DFT results

1. Ca3Mn6S2I16 [Cm], middle pair: BEEF-vdW net spin moment of the cell 28 μB, largest spin moment on one atom 4.375 μB
2. YZn2Ge2 (110) surface [Cmcm], t_film = 7.8 Å: rev-vdW-DF2 density of states within about 0.2 eV of the Fermi level 0.448 states/eV per atom
3. theta-manganese mononitride [I4/mmm], point defect Cr_Mn, 1 out of 16: PBEsol+DMFT largest lasting moment of a d shell in the paramagnet 3.963 μB, largest instantaneous moment of a d shell 4.105 μB
4. CaGaI3 (110) surface [C2/m], t_film = 19.4 Å: DFT-PBEsol ionization energy 5.8 eV